Calculated properties

* a-SiO2 with a low mass density, reaction Si-O + HF → Si-F + H-O of one molecule with one Si-O bond, for one representative 1.62 Å Si–O bond, attacked Si coordinated by 4 O, leaving O by 2 Si, Si–O–Si angle 129°: PBE0-D3(BJ) on r²SCAN+rVV10 geometries (remark: the glass is a bond-switching model) computed gap of the cell at Γ (before the molecule comes) 8.21 eV, computed gap of the cell at Γ (with the molecule beside it, before it reacts) 8.30 eV, computed gap of the cell at Γ (at the transition state) 8.16 eV, computed gap of the cell at Γ (in the product) 8.19 eV
* low-density a-InGaZnO4 (ρ = 5.53 g/cm³), Zn atom (bonded to 4 O; 3.82 Å from the defect) at interstitial H (charge +1; as a hydroxyl; nearest metals Ga at 2.3 Å, In at 2.8 Å, In at 2.9 Å, In at 3.2 Å and In at 3.3 Å): LAK on r²SCAN geometries (remark: such values missed their lab check; a learned potential made the glass; the sign means little, as η is near 1) quadrupole coupling C_Q of ⁶⁷Zn 43.6 MHz